Calculated properties

Crystal & Space group & System & Method & Result \\
\hline
Hg8S3O2SeTe2 & Pmm2 & - & DFT (PBEsol) & R(589 nm) 29.12 %; index of refraction n for 589 nm light 2.813; index of refraction n for 193 nm light 1.594; extinction coefficient κ (λ = 193 nm) 1.680 \\
Ti6O & P-31m & under biaxial strain of -3.6% in the (11-20) plane & r2SCAN meta-GGA & relative change in the (11-20) interplanar spacing 3.219 % \\